Simulation summary

Task: estimate the LAK on r2SCAN geometries result for an O atom (neighbours Ga at 1.84 Å (which has 3 O), Zn at 1.92 Å (4 O), Zn at 1.96 Å (4 O); 2.9 Å from the defect) at an O vacancy (charge +1; the missing O was bonded to 1 Ga and 2 Zn; nearest metals Ga at 1.8 Å, Zn at 1.9 Å, Zn at 2.6 Å, Zn at 2.8 Å and Zn at 2.9 Å) in amorphous ternary oxide containing gallium and zinc in a mole ratio of 1 to 5 (remark: not checked against measurements; a learned potential made the glass; this form is never the stable one in HSE06).
Answer: ¹⁷O isotropic hfcc -47.1 MHz, principal ¹⁷O hyperfine coupling constant of smallest magnitude -35.8 MHz, intermediate-magnitude ¹⁷O A-tensor principal component -36.1 MHz and largest-magnitude principal value of the ¹⁷O hyperfine tensor -69.5 MHz

Q: What does LAK on r2SCAN geometries give for an O atom (neighbours Ga at 1.95 Å (which has 4 O), In at 2.11 Å (5 O), In at 2.21 Å (5 O), In at 2.35 Å (6 O); 2.15 Å from the defect) at an O vacancy (charge +1; the missing O was bonded to 4 In; nearest metals In at 2.1 Å, In at 2.2 Å, In at 2.4 Å, In at 2.5 Å and Ga at 3.4 Å) in amorphous In-Ga oxide (In:Ga = 2:1) (remark: not checked against measurements; a learned potential made the glass; it may ionize in a larger cell; this form is never the stable one in HSE06)?
A: The ¹⁷O isotropic hfcc is -73.8 MHz, the principal ¹⁷O hyperfine coupling constant of smallest magnitude is -66.9 MHz, the intermediate-magnitude ¹⁷O A-tensor principal component is -67.0 MHz and the largest-magnitude principal value of the ¹⁷O hyperfine tensor is -87.4 MHz.

Q: What does r²SCAN give for an O atom (neighbours Zn at 2.02 Å (which has 4 O), In at 2.11 Å (4 O), In at 2.24 Å (6 O), In at 2.30 Å (6 O); 5.44 Å from the defect) at an O vacancy (charge +1; the missing O was bonded to 2 In, 1 Ga and 1 Zn; nearest metals In at 2.4 Å, In at 2.4 Å, Zn at 2.5 Å, Ga at 2.7 Å and Ga at 3.2 Å) in amorphous In-Ga-Zn oxide (In:Ga:Zn = 2:1:3) (remark: not checked against measurements; a learned potential made the glass; it may ionize in a larger cell; this form is never the stable one in HSE06)?
A: The ¹⁷O isotropic hfcc is -58.3 MHz, the principal ¹⁷O hyperfine coupling constant of smallest magnitude is -46.4 MHz, the intermediate-magnitude ¹⁷O A-tensor principal component is -46.4 MHz and the largest-magnitude principal value of the ¹⁷O hyperfine tensor is -82.0 MHz.

Q: What does LAK on r2SCAN geometries give for an O atom (neighbours Ga at 1.87 Å (which has 4 O), Ga at 1.87 Å (4 O), Ga at 1.88 Å (3 O); 2.98 Å from the defect) at an O vacancy (charge +1; the missing O was bonded to 3 Ga; nearest metals Ga at 1.9 Å, Ga at 2.2 Å, Ga at 2.3 Å, Ga at 3.3 Å and Ga at 3.4 Å) in amorphous Ga2O3 (remark: not checked against measurements; a learned potential made the glass; this form is never the stable one in HSE06)?
A: The ¹⁷O isotropic hfcc is -78.0 MHz, the principal ¹⁷O hyperfine coupling constant of smallest magnitude is -67.0 MHz, the intermediate-magnitude ¹⁷O A-tensor principal component is -67.0 MHz and the largest-magnitude principal value of the ¹⁷O hyperfine tensor is -100 MHz.

Q: What does r²SCAN give for an O atom (neighbours Ga at 1.83 Å (which has 4 O), Ga at 1.84 Å (3 O), Zn at 1.95 Å (4 O); 2.42 Å from the defect) at an O vacancy (charge +1; the missing O was bonded to 2 In and 1 Ga; nearest metals Ga at 1.8 Å, In at 2.5 Å, In at 2.5 Å, Zn at 2.9 Å and Ga at 3.0 Å) in a-InGaZnO (In:Ga:Zn = 2:3:1) (remark: not checked against measurements; a learned potential made the glass; it may ionize in a larger cell; this form is never the stable one in HSE06)?
A: The ¹⁷O isotropic hfcc is -104 MHz, the principal ¹⁷O hyperfine coupling constant of smallest magnitude is -95.0 MHz, the intermediate-magnitude ¹⁷O A-tensor principal component is -96.0 MHz and the largest-magnitude principal value of the ¹⁷O hyperfine tensor is -123 MHz.

Q: What does r²SCAN give for an O atom (neighbours Ga at 1.80 Å (which has 4 O), Zn at 1.91 Å (4 O), Zn at 2.00 Å (4 O); 2.57 Å from the defect) at interstitial H (charge 0; as H on metal; nearest metals Zn at 1.7 Å, Zn at 1.7 Å, Ga at 2.5 Å, Zn at 2.9 Å and In at 3.4 Å) in a-InGaZnO (In:Ga:Zn = 1:3:6) (remark: a learned potential made the glass; the structure isn't a minimum in HSE06; this form is never the stable one in HSE06)?
A: The ¹⁷O isotropic hfcc is -11.7 MHz, the principal ¹⁷O hyperfine coupling constant of smallest magnitude is 3.3 MHz, the intermediate-magnitude ¹⁷O A-tensor principal component is 3.4 MHz and the largest-magnitude principal value of the ¹⁷O hyperfine tensor is -41.9 MHz.

Q: What does LAK on r2SCAN geometries give for an O atom (neighbours Ga at 1.84 Å (which has 3 O), Ga at 1.88 Å (4 O), Zn at 2.02 Å (4 O); 3.26 Å from the defect) at an O vacancy holding one H (charge 0; as H on metal; the missing O was bonded to 2 Ga and 1 Zn; nearest metals Zn at 1.4 Å, Ga at 1.9 Å, Ga at 2.3 Å, Zn at 3.1 Å and Zn at 3.7 Å) in a-InGaZnO (In:Ga:Zn = 1:3:2) (remark: not checked against measurements; a learned potential made the glass; this form is never the stable one in HSE06)?
A: The ¹⁷O isotropic hfcc is -36.8 MHz, the principal ¹⁷O hyperfine coupling constant of smallest magnitude is -26.0 MHz, the intermediate-magnitude ¹⁷O A-tensor principal component is -26.5 MHz and the largest-magnitude principal value of the ¹⁷O hyperfine tensor is -57.8 MHz.

Q: What does LAK on r2SCAN geometries give for an O atom (neighbours Ga at 1.93 Å (which has 3 O), In at 2.18 Å (6 O), In at 2.18 Å (5 O), In at 2.23 Å (4 O); 2.77 Å from the defect) at an O vacancy holding one H (charge 0; as H on metal; the missing O was bonded to 2 In and 1 Ga; nearest metals Ga at 2.1 Å, Ga at 2.3 Å, In at 2.5 Å, In at 2.7 Å and In at 3.4 Å) in amorphous InGaZnO4 (remark: not checked against measurements; a learned potential made the glass; it may ionize in a larger cell; this form is never the stable one in HSE06)?
A: The ¹⁷O isotropic hfcc is -87.0 MHz, the principal ¹⁷O hyperfine coupling constant of smallest magnitude is -80.0 MHz, the intermediate-magnitude ¹⁷O A-tensor principal component is -80.0 MHz and the largest-magnitude principal value of the ¹⁷O hyperfine tensor is -101 MHz.

Task: estimate the LAK on r2SCAN geometries result for an O atom (neighbours Ga at 1.82 Å (which has 3 O), Ga at 1.85 Å (4 O), Zn at 2.10 Å (5 O); 3.15 Å from the defect) at an O vacancy (charge +1; the missing O was bonded to 3 Ga; nearest metals Ga at 1.7 Å, Ga at 1.9 Å, Ga at 2.6 Å, Zn at 3.4 Å and Ga at 3.4 Å) in a-InGaZnO (In:Ga:Zn = 1:4:1) (remark: not checked against measurements; a learned potential made the glass; this form is never the stable one in HSE06).
Answer: ¹⁷O isotropic hfcc -20.6 MHz, principal ¹⁷O hyperfine coupling constant of smallest magnitude -7.0 MHz, intermediate-magnitude ¹⁷O A-tensor principal component -7.3 MHz and largest-magnitude principal value of the ¹⁷O hyperfine tensor -47.4 MHz

Task: estimate the LAK on r2SCAN geometries result for an O atom (neighbours Zn at 1.91 Å (which has 4 O), Zn at 1.95 Å (3 O), Zn at 1.97 Å (4 O), Zn at 2.11 Å (4 O); 2.5 Å from the defect) at an O vacancy holding two H (charge +1; as two H on metals; the missing O was bonded to 1 In and 3 Zn; nearest metals Zn at 1.7 Å, In at 1.9 Å, Zn at 2.2 Å, Zn at 2.7 Å and In at 3.2 Å) in amorphous ternary oxide containing indium and zinc in a mole ratio of 1 to 2 (remark: a learned potential made the glass; this form is never the stable one in HSE06).
Answer: ¹⁷O isotropic hfcc -26.5 MHz, principal ¹⁷O hyperfine coupling constant of smallest magnitude -12.0 MHz, intermediate-magnitude ¹⁷O A-tensor principal component -12.4 MHz and largest-magnitude principal value of the ¹⁷O hyperfine tensor -55.2 MHz

Q: What does HSE06 on r2SCAN geometries give for an O atom (neighbours Zn at 1.97 Å (which has 4 O), Ga at 1.99 Å (3 O), In at 2.11 Å (6 O), In at 2.43 Å (6 O); 3.01 Å from the defect) at an O vacancy (charge +1; the missing O was bonded to 3 Ga; nearest metals Ga at 1.7 Å, Ga at 2.7 Å, Ga at 3.2 Å, Zn at 3.3 Å and Zn at 3.4 Å) in a-InGaZnO (In:Ga:Zn = 1:2:1) (remark: not checked against measurements; a learned potential made the glass; this form is never the stable one in HSE06)?
A: The ¹⁷O isotropic hfcc is -95.0 MHz, the principal ¹⁷O hyperfine coupling constant of smallest magnitude is -86.0 MHz, the intermediate-magnitude ¹⁷O A-tensor principal component is -86.0 MHz and the largest-magnitude principal value of the ¹⁷O hyperfine tensor is -112 MHz.

Q: What does r²SCAN give for an O atom (neighbours Ga at 1.86 Å (which has 4 O), In at 2.12 Å (4 O), In at 2.44 Å (6 O), In at 2.49 Å (6 O); 2.95 Å from the defect) at an O vacancy (charge +1; the missing O was bonded to 3 In and 1 Ga; nearest metals Ga at 1.5 Å, In at 1.9 Å, In at 2.3 Å, In at 2.9 Å and Ga at 3.7 Å) in a-InGaZnO (In:Ga:Zn = 3:2:1) (remark: not checked against measurements; a learned potential made the glass; this form is never the stable one in HSE06)?
A: The ¹⁷O isotropic hfcc is -36.5 MHz, the principal ¹⁷O hyperfine coupling constant of smallest magnitude is -20.8 MHz, the intermediate-magnitude ¹⁷O A-tensor principal component is -20.9 MHz and the largest-magnitude principal value of the ¹⁷O hyperfine tensor is -67.6 MHz.

Task: estimate the LAK on r2SCAN geometries result for an O atom (neighbours Ga at 1.86 Å (which has 3 O), In at 2.21 Å (6 O), In at 2.27 Å (5 O); 3.04 Å from the defect) at an O vacancy (charge +1; the missing O was bonded to 2 In and 1 Ga; nearest metals Ga at 1.8 Å, In at 2.5 Å, In at 2.6 Å, Ga at 2.9 Å and In at 3.6 Å) in amorphous In-Ga oxide (In:Ga = 3:1) (remark: not checked against measurements; a learned potential made the glass; it may ionize in a larger cell; this form is never the stable one in HSE06).
Answer: ¹⁷O isotropic hfcc -46.9 MHz, principal ¹⁷O hyperfine coupling constant of smallest magnitude -34.9 MHz, intermediate-magnitude ¹⁷O A-tensor principal component -35.6 MHz and largest-magnitude principal value of the ¹⁷O hyperfine tensor -70.1 MHz

Q: What does r²SCAN give for an O atom (neighbours Zn at 1.91 Å (which has 4 O), Zn at 1.97 Å (4 O), In at 2.15 Å (5 O), In at 2.36 Å (6 O); 2.5 Å from the defect) at an O vacancy holding one H (charge 0; as H on metal; the missing O was bonded to 1 In, 1 Ga and 2 Zn; nearest metals In at 1.7 Å, In at 2.2 Å, In at 2.3 Å, Zn at 2.9 Å and Ga at 3.4 Å) in a-InGaZnO (In:Ga:Zn = 4:2:3) (remark: not checked against measurements; a learned potential made the glass; this form is never the stable one in HSE06)?
A: The ¹⁷O isotropic hfcc is -23.4 MHz, the principal ¹⁷O hyperfine coupling constant of smallest magnitude is -15.4 MHz, the intermediate-magnitude ¹⁷O A-tensor principal component is -15.5 MHz and the largest-magnitude principal value of the ¹⁷O hyperfine tensor is -39.4 MHz.

Q: What does LAK on r2SCAN geometries give for an O atom (neighbours Ga at 1.81 Å (which has 4 O), Ga at 1.86 Å (3 O), Zn at 1.98 Å (5 O); 2.92 Å from the defect) at an O vacancy (charge +1; the missing O was bonded to 2 Ga and 2 Zn; nearest metals Ga at 1.8 Å, Zn at 2.1 Å, Ga at 2.4 Å, Zn at 2.5 Å and Ga at 3.4 Å) in amorphous ternary oxide containing gallium and zinc in a mole ratio of 2 to 1 (remark: not checked against measurements; a learned potential made the glass; this form is never the stable one in HSE06)?
A: The ¹⁷O isotropic hfcc is -53.4 MHz, the principal ¹⁷O hyperfine coupling constant of smallest magnitude is -43.1 MHz, the intermediate-magnitude ¹⁷O A-tensor principal component is -43.6 MHz and the largest-magnitude principal value of the ¹⁷O hyperfine tensor is -73.6 MHz.

Q: What does HSE06 on r2SCAN geometries give for an O atom (neighbours Ga at 1.81 Å (which has 3 O), Zn at 1.88 Å (4 O), Zn at 1.93 Å (5 O); 2.7 Å from the defect) at an O vacancy holding one H (charge 0; as H on metal; the missing O was bonded to 2 Ga and 1 Zn; nearest metals Zn at 1.8 Å, Ga at 1.9 Å, Zn at 2.5 Å, Ga at 2.8 Å and Ga at 3.3 Å) in amorphous ternary oxide containing gallium and zinc in a mole ratio of 1 to 1 (remark: not checked against measurements; a learned potential made the glass; this form is never the stable one in HSE06)?
A: The ¹⁷O isotropic hfcc is -47.3 MHz, the principal ¹⁷O hyperfine coupling constant of smallest magnitude is -36.3 MHz, the intermediate-magnitude ¹⁷O A-tensor principal component is -36.8 MHz and the largest-magnitude principal value of the ¹⁷O hyperfine tensor is -69.0 MHz.

Task: estimate the r²SCAN result for an O atom (neighbours Ga at 1.89 Å (which has 3 O), Zn at 1.99 Å (4 O), Zn at 2.02 Å (4 O), Zn at 2.11 Å (4 O); 3.04 Å from the defect) at an O vacancy (charge +1; the missing O was bonded to 1 In, 1 Ga and 1 Zn; nearest metals Ga at 1.8 Å, Zn at 2.1 Å, In at 2.4 Å, Zn at 3.3 Å and Zn at 3.8 Å) in amorphous In-Ga-Zn oxide (In:Ga:Zn = 5:1:6) (remark: not checked against measurements; a learned potential made the glass; it may ionize in a larger cell; this form is never the stable one in HSE06).
Answer: ¹⁷O isotropic hfcc -67.4 MHz, principal ¹⁷O hyperfine coupling constant of smallest magnitude -55.8 MHz, intermediate-magnitude ¹⁷O A-tensor principal component -56.1 MHz and largest-magnitude principal value of the ¹⁷O hyperfine tensor -90.3 MHz

Task: estimate the r²SCAN result for an O atom (neighbours Ga at 2.04 Å (which has 5 O), In at 2.16 Å (4 O), In at 2.17 Å (7 O), In at 2.32 Å (6 O); 2.62 Å from the defect) at an O vacancy (charge +1; the missing O was bonded to 3 In and 1 Zn; nearest metals In at 1.9 Å, Zn at 2.2 Å, In at 2.3 Å, In at 2.4 Å and Ga at 3.3 Å) in a-InGaZnO (In:Ga:Zn = 2:1:1) (remark: not checked against measurements; a learned potential made the glass; this form is never the stable one in HSE06).
Answer: ¹⁷O isotropic hfcc -79.0 MHz, principal ¹⁷O hyperfine coupling constant of smallest magnitude -62.0 MHz, intermediate-magnitude ¹⁷O A-tensor principal component -62.0 MHz and largest-magnitude principal value of the ¹⁷O hyperfine tensor -114 MHz

Q: What does HSE06 on r2SCAN geometries give for an O atom (neighbours Ga at 1.81 Å (which has 4 O), Ga at 1.90 Å (3 O), Ga at 1.97 Å (5 O); 3.77 Å from the defect) at an O vacancy holding one H (charge 0; as H on metal; the missing O was bonded to 3 Ga; nearest metals Ga at 1.8 Å, Ga at 1.9 Å, Ga at 2.8 Å, Ga at 2.9 Å and Zn at 3.4 Å) in amorphous Ga-Zn oxide (Ga:Zn = 5:1) (remark: not checked against measurements; a learned potential made the glass; the structure isn't a minimum in HSE06; this form is never the stable one in HSE06)?
A: The ¹⁷O isotropic hfcc is -82.0 MHz, the principal ¹⁷O hyperfine coupling constant of smallest magnitude is -66.0 MHz, the intermediate-magnitude ¹⁷O A-tensor principal component is -67.0 MHz and the largest-magnitude principal value of the ¹⁷O hyperfine tensor is -114 MHz.

Task: estimate the r²SCAN result for an O atom (neighbours Ga at 1.91 Å (which has 4 O), Zn at 2.00 Å (4 O), Zn at 2.03 Å (4 O), In at 2.27 Å (4 O); 2.77 Å from the defect) at an O vacancy (charge +1; the missing O was bonded to 1 In and 2 Zn; nearest metals Zn at 2.0 Å, Zn at 2.3 Å, In at 2.3 Å, Ga at 3.3 Å and Ga at 3.5 Å) in a-InGaZnO (In:Ga:Zn = 1:1:2) (remark: not checked against measurements; a learned potential made the glass; it may ionize in a larger cell; this form is never the stable one in HSE06).
Answer: ¹⁷O isotropic hfcc -110 MHz, principal ¹⁷O hyperfine coupling constant of smallest magnitude -103 MHz, intermediate-magnitude ¹⁷O A-tensor principal component -104 MHz and largest-magnitude principal value of the ¹⁷O hyperfine tensor -122 MHz

Q: What does HSE06 on r2SCAN geometries give for an O atom (neighbours Zn at 2.10 Å (which has 5 O), In at 2.14 Å (5 O), In at 2.17 Å (5 O), In at 2.19 Å (5 O); 3.12 Å from the defect) at an O vacancy (charge +1; the missing O was bonded to 2 In and 2 Zn; nearest metals In at 2.0 Å, Zn at 2.4 Å, In at 2.5 Å, Zn at 2.7 Å and Zn at 2.8 Å) in amorphous ternary oxide containing indium and zinc in a mole ratio of 1 to 3 (remark: not checked against measurements; a learned potential made the glass; it may ionize in a larger cell; this form is never the stable one in HSE06)?
A: The ¹⁷O isotropic hfcc is -41.2 MHz, the principal ¹⁷O hyperfine coupling constant of smallest magnitude is -31.8 MHz, the intermediate-magnitude ¹⁷O A-tensor principal component is -31.9 MHz and the largest-magnitude principal value of the ¹⁷O hyperfine tensor is -60.0 MHz.

Q: What does HSE06 on r2SCAN geometries give for an O atom (neighbours Ga at 1.89 Å (which has 4 O), Ga at 1.94 Å (3 O), In at 2.23 Å (5 O), In at 2.24 Å (6 O); 2.74 Å from the defect) at an O vacancy (charge +1; the missing O was bonded to 3 Ga; nearest metals Ga at 1.8 Å, Ga at 2.3 Å, Ga at 2.7 Å, Ga at 2.9 Å and Ga at 3.0 Å) in amorphous ternary oxide containing indium and gallium in a mole ratio of 1 to 2 (remark: not checked against measurements; a learned potential made the glass; it may ionize in a larger cell; this form is never the stable one in HSE06)?
A: The ¹⁷O isotropic hfcc is -72.5 MHz, the principal ¹⁷O hyperfine coupling constant of smallest magnitude is -64.7 MHz, the intermediate-magnitude ¹⁷O A-tensor principal component is -65.0 MHz and the largest-magnitude principal value of the ¹⁷O hyperfine tensor is -87.7 MHz.

Task: estimate the HSE06 on r2SCAN geometries result for an O atom (neighbours Ga at 1.79 Å (which has 3 O), Zn at 1.94 Å (4 O), Zn at 1.96 Å (4 O); 3.13 Å from the defect) at an O vacancy (charge +1; the missing O was bonded to 1 Ga and 2 Zn; nearest metals Ga at 1.9 Å, Zn at 2.2 Å, Zn at 2.3 Å, Zn at 3.3 Å and Zn at 3.4 Å) in amorphous ternary oxide containing gallium and zinc in a mole ratio of 1 to 2 (remark: not checked against measurements; a learned potential made the glass; this form is never the stable one in HSE06).
Answer: ¹⁷O isotropic hfcc -39.9 MHz, principal ¹⁷O hyperfine coupling constant of smallest magnitude -30.5 MHz, intermediate-magnitude ¹⁷O A-tensor principal component -31.1 MHz and largest-magnitude principal value of the ¹⁷O hyperfine tensor -58.1 MHz

Q: What does HSE06 on r2SCAN geometries give for an O atom (neighbours Zn at 1.93 Å (which has 3 O), Zn at 1.97 Å (4 O), Zn at 1.97 Å (4 O), In at 2.30 Å (6 O); 3.16 Å from the defect) at an O vacancy (charge +1; the missing O was bonded to 2 In and 3 Zn; nearest metals Zn at 1.9 Å, In at 2.2 Å, Zn at 2.4 Å, Zn at 2.6 Å and In at 2.6 Å) in amorphous ternary oxide containing indium and zinc in a mole ratio of 1 to 1 (remark: not checked against measurements; a learned potential made the glass; it may ionize in a larger cell; this form is never the stable one in HSE06)?
A: The ¹⁷O isotropic hfcc is -33.8 MHz, the principal ¹⁷O hyperfine coupling constant of smallest magnitude is -25.1 MHz, the intermediate-magnitude ¹⁷O A-tensor principal component is -25.3 MHz and the largest-magnitude principal value of the ¹⁷O hyperfine tensor is -51.0 MHz.